Calculated properties

the gas-phase dissociation YCl2(OMe)⁻ → YCl(OMe) + Cl⁻
functional: ωB97M-V//ωB97X-D3(BJ)
remark: not checked against measurements
dissociation energy at 0 K: 2.77 eV

gas-phase dissociation AlH2(nBu)⁺ → AlH(nBu) + H⁺
functional: ωB97M-V//ωB97X-D3(BJ)
remark: not checked against measurements
dissociation energy at 0 K: 8.57 eV

the gas-phase dissociation Ti(NH2)(NMe2)2⁻ → Ti(NH2)(NMe2)⁻ + NMe2
functional: ωB97M-V//ωB97X-D3(BJ)
remark: not checked against measurements; a ground state's spin is unsure; the ion is at best metastable
dissociation energy at 0 K: 3.11 eV

IrClBr<sub>3</sub>⁻(g) → IrClBr<sub>2</sub>(g) + Br⁻(g)
functional: ωB97M-V//ωB97X-D3(BJ)
remark: not checked against measurements
dissociation energy at 0 K: 3.03 eV

the gas-phase dissociation SiCl2(OEt)⁻ → SiCl2⁻ + OEt
functional: ωB97M-V//ωB97X-D3(BJ)
remark: not checked against measurements; a structure keeps a stray imaginary mode
dissociation energy at 0 K: 4.43 eV

reaction Co(CO)<sub>2</sub>(NO)(PH<sub>3</sub>)⁺(g) → Co(CO)<sub>2</sub>(PH<sub>3</sub>)(g) + NO⁺(g)
functional: ωB97M-V//ωB97X-D3(BJ)
remark: not checked against measurements; spin-contaminated
dissociation energy at 0 K: 4.00 eV

cleavage of free SbF<sub>2</sub>Br⁺ into SbFBr and F with the charge retained on the F fragment
functional: ωB97M-V//ωB97X-D3(BJ)
remark: not checked against measurements
dissociation energy at 0 K: 11.57 eV

MoO<sub>2</sub>(NH<sub>2</sub>)<sub>2</sub>⁻(g) → MoO(NH<sub>2</sub>)<sub>2</sub>(g) + O⁻(g)
functional: ωB97M-V//ωB97X-D3(BJ)
remark: not checked against measurements; a ground state's spin is unsure
dissociation energy at 0 K: 6.16 eV

gas-phase dissociation AlMe3(PH3)⁺ → AlMe3 + PH3⁺
functional: ωB97M-V//ωB97X-D3(BJ)
remark: not checked against measurements
dissociation energy at 0 K: 2.01 eV

gas-phase dissociation SnMe3(O2CH)⁻ (rearranged) → SnMe2(O2CH) + CH3⁻
functional: ωB97M-V//ωB97X-D3(BJ)
remark: not checked against measurements
dissociation energy at 0 K: 2.99 eV

gas-phase dissociation Ir(acac)3⁻ → Ir(acac)2 + acac⁻, acac: acetylacetonato
functional: ωB97M-V//ωB97X-D3(BJ)
remark: not checked against measurements; the ion is at best metastable
dissociation energy at 0 K: 0.54 eV

gas-phase dissociation Nb(O)Me3⁺ → NbMe3 + O⁺
functional: ωB97M-V//ωB97X-D3(BJ)
remark: not checked against measurements
dissociation energy at 0 K: 12.42 eV

SiBrI<sub>2</sub>⁻ + Br dissociation channel of isolated SiBr<sub>2</sub>I<sub>2</sub>⁻
functional: ωB97M-V//ωB97X-D3(BJ)
remark: not checked against measurements
dissociation energy at 0 K: 1.95 eV

cleavage of free SrBr<sub>2</sub>⁺ into SrBr and Br with the charge retained on the Br fragment
functional: ωB97M-V//ωB97X-D3(BJ)
remark: not checked against measurements
dissociation energy at 0 K: 7.28 eV

fragmentation of gaseous SbOCl⁺ to SbCl⁺ and a neutral O atom
functional: ωB97M-V//ωB97X-D3(BJ)
remark: not checked against measurements
dissociation energy at 0 K: 2.80 eV

gas-phase dissociation AlMe(OAc)⁺ → Al(OAc)⁺ + CH3
functional: ωB97M-V//ωB97X-D3(BJ)
remark: not checked against measurements
dissociation energy at 0 K: 3.89 eV

gas-phase dissociation CF3O⁺ (much stretched) → CF3 + O⁺, parent molecule: trifluoromethoxy radical
functional: ωB97M-V//ωB97X-D3(BJ)
remark: not checked against measurements; unsure, as CCSD(T) disagrees; DFT may falsely share the charge between the ion's pieces
dissociation energy at 0 K: 5.30 eV

cleavage of free RuO<sub>2</sub>F<sub>2</sub>⁺ into RuOF<sub>2</sub> and O with the charge retained on the O fragment
functional: ωB97M-V//ωB97X-D3(BJ)
remark: not checked against measurements
dissociation energy at 0 K: 5.86 eV

the gas-phase dissociation WCp2H⁺ → WCpH⁺ + Cp
functional: ωB97M-V//ωB97X-D3(BJ)
remark: not checked against measurements
dissociation energy at 0 K: 5.86 eV

gas-phase dissociation Ir(thd)⁻ → Ir + thd⁻, thd: 2,2,6,6-tetramethyl-3,5-heptanedionato
functional: ωB97M-V//ωB97X-D3(BJ)
remark: not checked against measurements; includes a large, rough spin-orbit shift; a ground state's spin is unsure
dissociation energy at 0 K: 1.01 eV

gas-phase dissociation InMe(OMe)2⁺ → In(OMe)2⁺ + CH3
functional: ωB97M-V//ωB97X-D3(BJ)
remark: not checked against measurements
dissociation energy at 0 K: 1.60 eV

gas-phase dissociation Zr(SiCl3)Cl3⁺ (rearranged) → ZrCl3⁺ + SiCl3
functional: ωB97M-V//ωB97X-D3(BJ)
remark: not checked against measurements
dissociation energy at 0 K: 1.53 eV

gas-phase dissociation SnCl3(OiPr)⁺ → SnCl2(OiPr)⁺ + Cl
functional: ωB97M-V//ωB97X-D3(BJ)
remark: not checked against measurements; the ion is at best metastable
dissociation energy at 0 K: 2.07 eV

the gas-phase dissociation RuOF⁺ → RuF + O⁺
functional: ωB97M-V//ωB97X-D3(BJ)
remark: not checked against measurements
dissociation energy at 0 K: 9.56 eV

loss of OH from gas-phase IrO<sub>2</sub>(OH)⁺ to form IrO<sub>2</sub>⁺
functional: ωB97M-V//ωB97X-D3(BJ)
remark: not checked against measurements; the double hybrid and the other functionals disagree
dissociation energy at 0 K: 3.72 eV

gas-phase dissociation GeH2(OMe)⁺ → GeH(OMe) + H⁺
functional: ωB97M-V//ωB97X-D3(BJ)
remark: not checked against measurements
dissociation energy at 0 K: 7.89 eV

the gas-phase dissociation MoO(acac)⁻ → Mo(acac)⁻ + O, acac: acetylacetonato
functional: ωB97M-V//ωB97X-D3(BJ)
remark: not checked against measurements; spin-contaminated; a ground state's spin is unsure
dissociation energy at 0 K: 7.40 eV

the gas-phase dissociation SnH3Et⁺ (in loosely held pieces) → SnH3 + C2H5⁺
functional: ωB97M-V//ωB97X-D3(BJ)
remark: not checked against measurements
dissociation energy at 0 K: 2.18 eV

gas-phase dissociation W(CO)4(CNMe)⁻ → W(CO)4⁻ + CNMe, CNMe: methyl isocyanide
functional: ωB97M-V//ωB97X-D3(BJ)
remark: not checked against measurements
dissociation energy at 0 K: 1.79 eV

H⁻ + CClBr<sub>2</sub> dissociation channel of the weakly bound gas-phase adduct CHClBr<sub>2</sub>⁻
functional: ωB97M-V//ωB97X-D3(BJ)
remark: not checked against measurements
dissociation energy at 0 K: 4.46 eV

gas-phase dissociation c-C4H3F5⁺ → C4H3F4 (SMILES F[C]1CC(F)C1(F)F) + F⁺, parent molecule: 1,1,2,2,3-pentafluorocyclobutane
functional: ωB97M-V//ωB97X-D3(BJ)
remark: not checked against measurements
dissociation energy at 0 K: 12.08 eV

YCl<sub>2</sub>I⁻(g) → YClI(g) + Cl⁻(g)
functional: ωB97M-V//ωB97X-D3(BJ)
remark: not checked against measurements
dissociation energy at 0 K: 3.36 eV